At the r2SCAN level, Ga(Ge) (next to 4 Ir and 5 Ni) in orthorhombic Ge2IrNi3 [Pmc21, no. 26] (1 in 8) shows a density of states within about 0.4 eV of the Fermi energy of 0.458 states/eV per atom.

According to HSE06, Y substituting for Ti in TiCr2 [Fd-3m] (1 in 8) has a density of states within about 0.4 eV of the Fermi energy of 0.503 states/eV per atom.

According to r2SCAN, Ir(Al) in B8 AlP (2.78% Ir) (remark: doubtful) has a density of states within about 0.4 eV of the Fermi energy of 0.164 states/eV per atom.

At the r2SCAN level, neutral Au(In) (11-fold site) in hexagonal Au4BaIn6 [P-6m2, no. 187] (33-atom cell) shows a density of states within about 0.4 eV of the Fermi energy of 0.348 states/eV per atom.

According to PBEsol, tetragonal Ag2AlCaS4 [I-42m, no. 121] has a density of states within about 0.4 eV of the Fermi energy of 0.248 states/eV per atom.

At the MS0 level, neutral V(Ir) (site 2 of 2) in hexagonal BaIr [P63/mmc, no. 194] (32-atom cell) shows a density of states within about 0.4 eV of the Fermi energy of 1.101 states/eV per atom.

At the HSE06 level, CuGa2Te4 [P-42m] shows a density of states within about 0.4 eV of the Fermi energy of 0.374 states/eV per atom.

According to PBEsol, Ge(Al) (site 1 of 3) in tetragonal Al10Cu4Ru [I4/mmm, no. 139] (1 in 20) has a density of states within about 0.4 eV of the Fermi energy of 0.368 states/eV per atom.

According to BEEF-vdW, Ti(Sc) in tetragonal As5ScY4 [I4/m, no. 87] (1 in 4) has a density of states within about 0.4 eV of the Fermi energy of 0.182 states/eV per atom.

According to rev-vdW-DF2, monoclinic Al3Ru8Ti5 [P2/m, no. 10] has a density of states within about 0.4 eV of the Fermi energy of 0.449 states/eV per atom.

At the r2SCAN level, neutral V(Ga) in tetragonal GaMnPd2 [P4/mmm, no. 123] (32-atom cell) shows a density of states within about 0.4 eV of the Fermi energy of 0.343 states/eV per atom, a spin polarization around the Fermi energy of -33.50 %, a total spin moment ms of the cell of 36.26 μ_B and a maximum local spin moment of 4.156 μ_B.

At the PBEsol level, hexagonal Mo2Ru3W [P-6m2, no. 187] shows a density of states within about 0.4 eV of the Fermi energy of 0.906 states/eV per atom.

At the HSE06 level, RuN2 [Pnnm] shows a density of states within about 0.4 eV of the Fermi energy of 0.240 states/eV per atom.

According to PBEsol, tetragonal Ag2Pd17ZnZr4 [I4mm, no. 107] has a density of states within about 0.4 eV of the Fermi energy of 0.417 states/eV per atom.

According to rev-vdW-DF2, Si(Ge) in orthorhombic BaGePd3 [Imma, no. 74] (1 in 6) has a density of states within about 0.4 eV of the Fermi energy of 0.415 states/eV per atom.

At the HSE12s level, Zr(Ti) in tetragonal AlCoPtTi [I-4m2, no. 119] (1 in 8) (remark: doubtful: the average over energy may be far from the value at the Fermi level itself, and can even change the other way) shows a density of states within about 0.4 eV of the Fermi energy of 0.103 states/eV per atom.

According to HSE06, hexagonal Sb2Te [P-3m1, no. 164] has a density of states within about 0.4 eV of the Fermi energy of 0.098 states/eV per atom.

At the PBEsol level, SbTe5 [P2/m] shows a density of states within about 0.4 eV of the Fermi energy of 0.475 states/eV per atom.

At the PBEsol level, rhombohedral GaY4Zn3 [R-3m, no. 166] shows a density of states within about 0.4 eV of the Fermi energy of 0.815 states/eV per atom, a G_VRH of 38.50 GPa, an isotropic Young's modulus in the Voigt–Reuss–Hill (VRH) scheme of 97.31 GPa, a stiffness matrix element C11 of 128.8 GPa, a stiffness matrix element C12 of 43.13 GPa and a stiffness matrix element C13 of 34.19 GPa.

According to SCAN, Cd(Ga) in hexagonal GaPtSr [P-6m2, no. 187] (1 in 8) has a density of states within about 0.4 eV of the Fermi energy of 0.537 states/eV per atom.

According to PBEsol, trigonal BaCaCu2Si2 [P-3m1, no. 164] has a density of states within about 0.4 eV of the Fermi energy of 0.606 states/eV per atom.

At the r2SCAN+rVV10 level, neutral Hf(Co) in tetragonal CoHfRh2 [P4/mmm, no. 123] (32-atom cell) shows a density of states within about 0.4 eV of the Fermi energy of 0.538 states/eV per atom, a spin polarization around the Fermi energy of -43.14 %, a total spin moment ms of the cell of 15.12 μ_B and a maximum local spin moment of 2.059 μ_B.

At the PBEsol level, neutral B(i) in orthorhombic Ni5Si [Pmmn, no. 59] (24-atom cell) shows a density of states within about 0.4 eV of the Fermi energy of 0.991 states/eV per atom, a total spin moment ms of the cell of 0.000 μ_B and a maximum local spin moment of 0.000 μ_B.

According to HSE06, Mo(Fe) (next to 7 Fe, 3 Ni and 4 P) in triclinic Fe2NiP [P1, no. 1] (1 in 16) has a density of states within about 0.4 eV of the Fermi energy of 0.323 states/eV per atom, a spin polarization around the Fermi energy of -30.37 %, a total spin moment ms of the cell of 41.13 μ_B and a maximum local spin moment of 3.130 μ_B.